{"formula": "BaNiGe₂ (112̄0) surface", "sg": "R3̄m, no. 166", "case": "slab thickness = 14.2 Å", "xc": "DFT-HSE06", "remark": "doubtful", "DOS within ~0.2 eV of EF [states/eV per atom]": 0.429}
{"formula": "PdAu₄In", "case": "(100)-oriented film, thickness: approx. 9 Å, indexing: ordered cell, substitution: Ni for outermost Au", "xc": "DFT-HSE06", "remark": "doubtful", "DOS within ~0.2 eV of EF [states/eV per atom]": 0.399}
{"formula": "Ru₃RhAl₄", "sg": "P4/mmm, no. 123", "xc": "DFT-HSE06", "DOS within ~0.2 eV of EF [states/eV per atom]": 0.473}
{"formula": "WTi₂SiC₄", "sg": "P3m1, no. 156", "xc": "r²SCAN+rVV10+SOC", "DOS within ~0.2 eV of EF [states/eV per atom]": 0.279}
{"formula": "HfZrCoAs", "case": "(100)-oriented film, around 10 Å in thickness, indices relative to the ordered structure's axes", "xc": "optPBE-vdW", "DOS within ~0.2 eV of EF [states/eV per atom]": 0.772}
{"formula": "Ti₃MoPt (110) surface", "sg": "Cmcm, no. 63", "case": "slab thickness = 8.5 Å", "xc": "DFT-PBEsol", "DOS within ~0.2 eV of EF [states/eV per atom]": 0.960}
{"formula": "Au₈Sn (001) surface", "sg": "I4/mmm, no. 139", "case": "slab thickness = 8.2 Å", "xc": "BEEF-vdW", "remark": "doubtful", "DOS within ~0.2 eV of EF [states/eV per atom]": 0.269}
{"formula": "MoNiSi (001) surface", "sg": "Pnma, no. 62", "case": "slab thickness = 10.4 Å", "xc": "DFT-HSE06", "DOS within ~0.2 eV of EF [states/eV per atom]": 0.514}
{"formula": "YNiGa (010) surface", "sg": "Pnma, no. 62", "case": "slab thickness = 8.5 Å", "xc": "DFT-r2SCAN", "DOS within ~0.2 eV of EF [states/eV per atom]": 0.645}
{"formula": "ZrIn3", "sg": "I4/mmm", "case": "(100) surface, 4.2 Å film", "xc": "DFT-PBEsol", "DOS within ~0.2 eV of EF [states/eV per atom]": 0.959}
{"formula": "Ba₃SnN (112̄0) surface", "sg": "P6₃/mmc, no. 194", "case": "slab thickness = 7.6 Å", "xc": "vdW-DF3-opt2", "DOS within ~0.2 eV of EF [states/eV per atom]": 0.995}
{"formula": "Ta₄Au", "case": "(001)-oriented film, approximately 11 Å thick, {110} in cubic notation", "xc": "BLYP", "DOS within ~0.2 eV of EF [states/eV per atom]": 0.842}
{"formula": "TiWN₂ (112̄0) surface", "sg": "P3m1, no. 156", "case": "slab thickness = 6.1 Å", "xc": "DFT-PBEsol", "DOS within ~0.2 eV of EF [states/eV per atom]": 0.538}
{"formula": "BaCoO₃ (100) surface", "sg": "Cmcm, no. 63", "case": "slab thickness = 5.7 Å", "xc": "vdW-DF-C09", "DOS within ~0.2 eV of EF [states/eV per atom]": 0.912, "near-EF spin polarization [%]": -46.52, "maximum local spin moment [Bohr magnetons]": 1.328}
{"formula": "InSn₅", "case": "(010)-oriented film, ~14 Å thick ({110} of the parent tetragonal lattice), outermost Sn replaced by Pb", "xc": "DFT-PBEsol", "DOS within ~0.2 eV of EF [states/eV per atom]": 0.502}
{"formula": "NiCu (001) surface", "sg": "C2/m, no. 12", "case": "slab thickness = 12.7 Å", "xc": "vdW-DF-cx", "DOS within ~0.2 eV of EF [states/eV per atom]": 1.239, "maximum local spin moment [Bohr magnetons]": 0.331}
{"formula": "Sc₄Ag₂CuAl (112̄0) surface", "sg": "R3̄m, no. 166", "case": "slab thickness = 4.7 Å", "xc": "DFT-r2SCAN", "DOS within ~0.2 eV of EF [states/eV per atom]": 1.135}
{"formula": "ScIrGa2", "sg": "P21/m", "case": "(001) surface, 4.8 Å film", "xc": "r²SCAN+SOC", "DOS within ~0.2 eV of EF [states/eV per atom]": 0.608}
{"formula": "Hf3S2SeTe3", "sg": "R3", "xc": "optB88-vdW", "DOS within ~0.2 eV of EF [states/eV per atom]": 0.129}
{"formula": "MoRu7", "sg": "P-6m2", "case": "(11-20) surface, 4.1 Å film", "xc": "DFT-r2SCAN", "DOS within ~0.2 eV of EF [states/eV per atom]": 1.121}
{"formula": "Ru2CoNi2Al5", "sg": "P4/mmm", "case": "(110) surface, 6.2 Å film", "xc": "DFT-r2SCAN", "DOS within ~0.2 eV of EF [states/eV per atom]": 0.465, "near-EF spin polarization [%]": -9.66, "maximum local spin moment [Bohr magnetons]": 1.009}
{"formula": "BaAg2GaGe", "case": "(100) film, about 9 Å thick (on the ordered crystal's own axes), with Zn for the outermost Ag", "xc": "DFT-r2SCAN", "remark": "doubtful", "DOS within ~0.2 eV of EF [states/eV per atom]": 0.557}
{"formula": "Zr₃RhN (110) surface", "sg": "Cmcm, no. 63", "case": "slab thickness = 12.5 Å", "xc": "DFT-r2SCAN", "DOS within ~0.2 eV of EF [states/eV per atom]": 0.680}
{"formula": "Mg2La8In", "sg": "C2/m", "case": "(110) surface, 10.4 Å film", "xc": "DFT (LDA)", "DOS within ~0.2 eV of EF [states/eV per atom]": 1.394}
{"formula": "CaFeIrP₂ (100) surface", "sg": "I4̄m2, no. 119", "case": "slab thickness = 7.8 Å", "xc": "DFT-r2SCAN", "DOS within ~0.2 eV of EF [states/eV per atom]": 0.606}
{"formula": "Ag2CuSnTe4", "sg": "I-42m", "case": "(100) surface, 15.3 Å film", "xc": "DFT (LDA)", "DOS within ~0.2 eV of EF [states/eV per atom]": 0.417}
{"formula": "TiAu2Al", "sg": "P4/mmm", "xc": "DFT (LDA)", "DOS within ~0.2 eV of EF [states/eV per atom]": 0.838, "mean carrier speed at the Fermi energy [10⁵ m/s]": 4.184, "maximum local spin moment [Bohr magnetons]": 0.000}
{"formula": "NiBiO₄ (110) surface", "sg": "I4₁md, no. 109", "case": "slab thickness = 9.5 Å", "xc": "DFT-PBEsol", "DOS within ~0.2 eV of EF [states/eV per atom]": 0.270, "near-EF spin polarization [%]": -34.32, "maximum local spin moment [Bohr magnetons]": 0.642}
{"formula": "MnCu₂Al Heusler alloy", "xc": "optB86b-vdW", "DOS within ~0.2 eV of EF [states/eV per atom]": 0.353, "mean carrier speed at the Fermi energy [10⁵ m/s]": 7.169, "near-EF spin polarization [%]": -4.22, "maximum local spin moment [Bohr magnetons]": 3.288, "expt.": "ordered moment = 4 μB (Heusler, for Mn)"}
{"formula": "BaMg₂Ag₂Ga₂", "sg": "R3̄m, no. 166", "xc": "BLYP", "DOS within ~0.2 eV of EF [states/eV per atom]": 0.529}
{"formula": "PtNi₃Si₄ (010) surface", "sg": "P2₁/m, no. 11", "case": "slab thickness = 8.5 Å", "xc": "DFT-HSE06", "DOS within ~0.2 eV of EF [states/eV per atom]": 0.214}
{"formula": "WSnS3Se", "sg": "Imm2", "case": "(110) surface, 10.2 Å film", "xc": "r²SCAN+SOC", "DOS within ~0.2 eV of EF [states/eV per atom]": 0.338}